{"formula": "single Rh atom adsorbed on Re(0001)", "xc": "r²SCAN+rVV10", "nearest-neighbour distance to Re at the preferred adsorption site [Å]": 2.46, "adsorption height at the most stable site, measured from the clean surface's topmost atom [Å]": 1.89, "atoms-in-molecules (AIM) charge at the lowest-energy site [e]": -0.40, "size of the adatom's Hirshfeld spin moment at its lowest-energy binding site [μ_B]": 0.00, "E_hcp − E_fcc [eV]": -0.513}